Calculated properties

Compound, Space group, System, Theory, Remark, Enthalpy of formation [eV per atom]
Ni6SiGe, Fm-3m, -, AM05, doubtful: it includes the strain energy of another functional's geometry, -0.44
trirutile-type NiSb2O6, -, -, HSE06, -, -1.47
ScZrZn2, No. 63, -, LDA, doubtful: it includes the strain energy of another functional's geometry, -0.32
Sr3Sn2GeF18, Immm, -, HSE06, -, -3.21
SrGeF6, No. 166, -, BEEF-vdW, doubtful: it includes the strain energy of another functional's geometry, -3.14
Mg3ZnHgSTe4, Cm, -, PET-MAD-S 1.6+D3(BJ) (machine-learned potential), -, -0.82
CsRb2Au3As2, No. 166, -, HSE06, -, -0.56
WFe2Al, No. 123, -, r2SCAN, -, 0.08
Al4P2BiAs, No. 82, -, WC, -, -0.35
Ru3Co7Cu4, P3m1, -, PET-OMat-S (machine-learned potential), -, 0.14
Ni2CuAl5, No. 160, -, HSE06, doubtful: it includes the strain energy of another functional's geometry, -0.17
Sb6S4Se2Te3, No. 8, -, r2SCAN+D3(BJ), -, -0.25
TiAu9, No. 12, -, MACE-MPA-0 (machine-learned potential), -, -0.12
η-Ti4Cu2O, -, -, MACE-MPA-0 (machine-learned potential), -, -0.88
Heusler ScCu2Ga, -, -, PET-OMAD-S (machine-learned potential), -, -0.41
ScTi3Co2Ni6, No. 8, -, r2SCAN, "doubtful: a missing or small moment may come from starting with too little spin, or none", -0.32
SrCF, No. 12, -, vdW-DF3-opt1, doubtful: it includes the strain energy of another functional's geometry, -2.11
Zr2IrCo, No. 63, -, r2SCAN, -, -0.59
La6CO5, No. 12, -, r2SCAN+D3(BJ)-ATM, -, -2.69
SnPb5S3Te2Se, No. 8, -, LDA, doubtful: it includes the strain energy of another functional's geometry, -0.45
Ge2Bi2Se5, No. 164, "nanosheet, 1-layer slab", rev-vdW-DF2, -, -0.29
SrLa2ZrO6, R3, -, SevenNet-0 (machine-learned potential), -, -3.33
La2Sc2Bi2P, No. 139, -, PBEsol, -, -1.04
V4CrMn, No. 123, -, MACE-MPA-0 (machine-learned potential), -, -0.17